Simulation summary

compound & system & theory & remark & result \\
\hline
α-cristobalite SiO$_{2}$(101) with a single-silanol density of 4.9 nm⁻² & band of the O-H stretch of weakly hydrogen-bonded OH bonded to Hf and Si (one mode per cell) at the reacting site after the step Hf-O-H* + TiCl4 → Hf-O-TiCl3* + HCl (earlier: HfCl4 binds at O-H and loses Cl as HCl, then H2O replaces the grafted group's Cl with OH, releasing HCl (three times)), simulation cell of 1.6 nm² & PBEsol & such values missed their lab check in r2SCAN+rVV10; the product may have lower forms & vibrational frequency in the harmonic approximation 3401 cm^-1 \\
a-Si$_{3}$N$_{4}$ with 4.3 NH$_{2}$ sites/nm² and 4.3 NH sites/nm² & band of the Si-N stretch of NH2 bonded to Si (3 modes per cell) at the reacting site before the step N-H* + Hf(NMe2)4 → N-Hf(NMe2)3* + HNMe2, simulation cell of 1.2 nm² & r2SCAN+rVV10 & such values missed their lab check in r2SCAN+rVV10; one small patch, and a learned potential made the glass & intensity-weighted centroid of the harmonic frequencies 828 cm^-1; harmonic wavenumber ν̃ of the deuterated analogue (D instead of H) 779 cm^-1 \\